First-principles data

At the rev-vdW-DF2 level, H2O adsorbed on the Ir(211) surface with 1.6 preadsorbed acetylacetonate ligands per nm² (1.82 nm² cell, acac: acetylacetonate) (remark: the layer rearranges into a lower form than its reference; the search may have missed a lower arrangement of the layer) shows a shortest bond from adsorbate O to surface Ir of 2.28 Å and a O-H bond length within the adsorbate of 0.99 Å.